Calculated properties

crystal & case & method & remark & surface stress along the 5.16 Å cell edge (tensile positive) [N/m] & surface stress ⊥ 5.16 Å cell edge (+ tensile, − compressive) [N/m] & magnitude of the surface stress f$_{xy}$ (x along the 5.16 Å cell edge) [N/m] \\
\hline
isolated slab with 8 metal-atom layers built from bulk P42/nmc HfO$_{2}$ in the (100) orientation & bare surfaces, 1 × 2 lateral supercell, indices for lattice parameters 3.6, 3.6 and 5.2 Å & r2SCAN+rVV10 & not checked against measurements; it may have no barrier to the lower form; only metastable & 0.07 & 9.16 & 0.03 \\